At the rev-vdW-DF2//r2SCAN+rVV10 level, an inhibitor layer of benzoic acid (bound by PhCOOH + OH* → C7H5O2* + H2O) on amorphous SiO2 with 4.1×10¹⁴ OH/cm² (1.45 nm² cell) (remark: r2SCAN+rVV10 missed its lab check on layers' densities and losses; one patch of a glass that a learned potential made; the slab has a lower form) shows a ΔE_rxn per added molecule, 0 → 0.7 nm⁻² of -0.36 eV, a ΔE_rxn per added molecule, 0.7 → 1.4 nm⁻² of -0.02 eV, a ΔE_rxn per added molecule, 1.4 → 2.1 nm⁻² of 0.13 eV, a ΔE_rxn per added molecule, 2.1 → 2.8 nm⁻² of 0.09 eV, a ΔE_rxn per added molecule, 2.8 → 3.4 nm⁻² of 0.13 eV and a ΔE_rxn per added molecule, 3.4 → 4.1 nm⁻² of 0.60 eV.
At the BEEF-vdW on rev-vdW-DF2 geometries level, an ordered monolayer of the phosphonic acid C8H19O3P (R-PO(OH)2 → RPO3H* + ½ H2, R = octyl) on unmodified copper (111) (remark: not checked against measurements; a small difference, which magnifies errors) shows an incremental reaction energy per added molecule (3.64 → 4.55 nm⁻², negative if exothermic) of -2.3 eV and an incremental reaction energy per added molecule (4.55 → 5.21 nm⁻², negative if exothermic) of 0.7 eV.